Computed values

Compound & Space group & Method & Result \\
\hline
MgRh4Sn2 & R-3m & r2SCAN & hyperbolic spectral bandwidth Δ(ħω) 0.00 eV; ⟨ε$_{2}$^inter⟩ (800–2500 nm) 21 \\
monoclinic MnO$_{7}$P$_{2}$V & #5 & r2SCAN+U & DOS effective mass m$_{d}$* of the conduction band 0.31 m_0; conduction-band effective DOS at 300 K 4.4e+18 per cm³; energy separation to the next conduction band of the same spin 1.83 eV; energy of the opposite-spin conduction band minimum above the CBM 0.13 eV; effective mass of holes 19 m_0; m*$_{DOS}$,h 14 m_0 \\